aqueous [Ru(H2PO4)2(OH)(H2O)3] (octahedral, doublet, ligand bound by 2 phosphoryl O, protonated at phosphoryl O ×4; ligand, in any protonation state: phosphate) was studied in B3LYP-D4/C-PCM with 12 explicit outer waters, where its mean bond length from Ru to the ligand's phosphoryl O equals 2.072 Å, its mean bond length from Ru to hydroxide equals 1.955 Å, its mean bond length from Ru to water equals 2.098 Å, its number of hydrogen bonds donated to the outer waters equals 8 and its number of hydrogen bonds accepted from the outer waters equals 7.